First-principles data

1. Ga4BP5(11-20) surface (space group R3m), 3.7 Å slab: DFT-LDA electron affinity 4.00 eV